Calculated properties

Formula; Symmetry; Theory; Result
natrolite (Na2Al2Si3O10·2H2O); -; DFT (r2SCAN); "Na rms displacement from equilibrium along a, ⟨u_a²⟩^(1/2), at 298 K 0.121 Å; √⟨u_b²⟩ of Na at 298 K 0.121 Å; Na c-axis RMS displacement at 298 K 0.130 Å; Al rms displacement from equilibrium along a, ⟨u_a²⟩^(1/2), at 298 K 0.080 Å; √⟨u_b²⟩ of Al at 298 K 0.071 Å; Al c-axis RMS displacement at 298 K 0.081 Å"
CsCaP3O9; No. 62; DFT (r2SCAN); "P rms displacement from equilibrium along a, ⟨u_a²⟩^(1/2), at 298 K 0.108 Å; √⟨u_b²⟩ of P at 298 K 0.098 Å; P c-axis RMS displacement at 298 K 0.097 Å; O rms displacement from equilibrium along a, ⟨u_a²⟩^(1/2), at 298 K 0.141 Å; √⟨u_b²⟩ of O at 298 K 0.140 Å; O c-axis RMS displacement at 298 K 0.127 Å"
clinopyroxene CaCoSi2O6; -; r2SCAN+U; "Ca rms displacement from equilibrium along a, ⟨u_a²⟩^(1/2), at 298 K 0.102 Å; √⟨u_b²⟩ of Ca at 298 K 0.077 Å; Ca c-axis RMS displacement at 298 K 0.085 Å; Co rms displacement from equilibrium along a, ⟨u_a²⟩^(1/2), at 298 K 0.074 Å; √⟨u_b²⟩ of Co at 298 K 0.070 Å; Co c-axis RMS displacement at 298 K 0.066 Å"
cesium rubidium vanadium sulfide CsRbVS3; No. 12; r2SCAN+rVV10; "V rms displacement from equilibrium along a, ⟨u_a²⟩^(1/2), at 298 K 0.122 Å; √⟨u_b²⟩ of V at 298 K 0.120 Å; V c-axis RMS displacement at 298 K 0.119 Å; S rms displacement from equilibrium along a, ⟨u_a²⟩^(1/2), at 298 K 0.150 Å; √⟨u_b²⟩ of S at 298 K 0.160 Å; S c-axis RMS displacement at 298 K 0.147 Å"
beta-CsBiS2; P21/c; r2SCAN+rVV10; "Cs rms displacement from equilibrium along a, ⟨u_a²⟩^(1/2), at 298 K 0.175 Å; √⟨u_b²⟩ of Cs at 298 K 0.155 Å; Cs c-axis RMS displacement at 298 K 0.190 Å; Bi rms displacement from equilibrium along a, ⟨u_a²⟩^(1/2), at 298 K 0.149 Å; √⟨u_b²⟩ of Bi at 298 K 0.144 Å; Bi c-axis RMS displacement at 298 K 0.144 Å"
barium zinc phosphide Ba2Zn2P3; No. 12; r2SCAN+rVV10; "Ba rms displacement from equilibrium along a, ⟨u_a²⟩^(1/2), at 298 K 0.096 Å; √⟨u_b²⟩ of Ba at 298 K 0.093 Å; Ba c-axis RMS displacement at 298 K 0.091 Å; Zn rms displacement from equilibrium along a, ⟨u_a²⟩^(1/2), at 298 K 0.111 Å; √⟨u_b²⟩ of Zn at 298 K 0.100 Å; Zn c-axis RMS displacement at 298 K 0.122 Å"
RbCrCl3; C2/c; r2SCAN+U+rVV10; "Cl rms displacement from equilibrium along a, ⟨u_a²⟩^(1/2), at 298 K 0.151 Å; √⟨u_b²⟩ of Cl at 298 K 0.155 Å; Cl c-axis RMS displacement at 298 K 0.159 Å"
Ca2Si5N8; No. 9; DFT (r2SCAN); "N rms displacement from equilibrium along a, ⟨u_a²⟩^(1/2), at 298 K 0.071 Å; √⟨u_b²⟩ of N at 298 K 0.071 Å; N c-axis RMS displacement at 298 K 0.072 Å"
CaCuGe2O6; No. 14; DFT (r2SCAN); "Ge rms displacement from equilibrium along a, ⟨u_a²⟩^(1/2), at 298 K 0.067 Å; √⟨u_b²⟩ of Ge at 298 K 0.067 Å; Ge c-axis RMS displacement at 298 K 0.067 Å; O rms displacement from equilibrium along a, ⟨u_a²⟩^(1/2), at 298 K 0.089 Å; √⟨u_b²⟩ of O at 298 K 0.087 Å; O c-axis RMS displacement at 298 K 0.083 Å"
Ba2Co(AsO4)2; P-1; r2SCAN+U; "As rms displacement from equilibrium along a, ⟨u_a²⟩^(1/2), at 298 K 0.078 Å; √⟨u_b²⟩ of As at 298 K 0.089 Å; As c-axis RMS displacement at 298 K 0.084 Å; O rms displacement from equilibrium along a, ⟨u_a²⟩^(1/2), at 298 K 0.110 Å; √⟨u_b²⟩ of O at 298 K 0.118 Å; O c-axis RMS displacement at 298 K 0.113 Å"
AlC4N2H4Br3; No. 15; r2SCAN+rVV10; "N rms displacement from equilibrium along a, ⟨u_a²⟩^(1/2), at 298 K 0.136 Å; √⟨u_b²⟩ of N at 298 K 0.159 Å; N c-axis RMS displacement at 298 K 0.140 Å; H rms displacement from equilibrium along a, ⟨u_a²⟩^(1/2), at 298 K 0.280 Å; √⟨u_b²⟩ of H at 298 K 0.238 Å; H c-axis RMS displacement at 298 K 0.233 Å"
VB4O7; Cmcm; r2SCAN+U; "O rms displacement from equilibrium along a, ⟨u_a²⟩^(1/2), at 298 K 0.061 Å; √⟨u_b²⟩ of O at 298 K 0.062 Å; O c-axis RMS displacement at 298 K 0.058 Å"
YCu3S3; R-3; DFT (r2SCAN); "Y c-axis RMS displacement at 298 K 0.084 Å; rms displacement of Y perpendicular to c at 298 K 0.083 Å; Cu c-axis RMS displacement at 298 K 0.126 Å; rms displacement of Cu perpendicular to c at 298 K 0.123 Å; S c-axis RMS displacement at 298 K 0.091 Å; rms displacement of S perpendicular to c at 298 K 0.087 Å"
OsSbSe; P21/c; DFT (r2SCAN); "Se rms displacement from equilibrium along a, ⟨u_a²⟩^(1/2), at 298 K 0.058 Å; √⟨u_b²⟩ of Se at 298 K 0.057 Å; Se c-axis RMS displacement at 298 K 0.058 Å"
Cu3InO6; Cmmm; DFT (r2SCAN); "Cu rms displacement from equilibrium along a, ⟨u_a²⟩^(1/2), at 298 K 0.057 Å; √⟨u_b²⟩ of Cu at 298 K 0.058 Å; Cu c-axis RMS displacement at 298 K 0.067 Å; In rms displacement from equilibrium along a, ⟨u_a²⟩^(1/2), at 298 K 0.103 Å; √⟨u_b²⟩ of In at 298 K 0.066 Å; In c-axis RMS displacement at 298 K 0.057 Å"
rubidium palladium aluminum fluoride RbPdAlF6; No. 62; DFT (r2SCAN); "Al rms displacement from equilibrium along a, ⟨u_a²⟩^(1/2), at 298 K 0.100 Å; √⟨u_b²⟩ of Al at 298 K 0.070 Å; Al c-axis RMS displacement at 298 K 0.085 Å; F rms displacement from equilibrium along a, ⟨u_a²⟩^(1/2), at 298 K 0.136 Å; √⟨u_b²⟩ of F at 298 K 0.135 Å; F c-axis RMS displacement at 298 K 0.130 Å"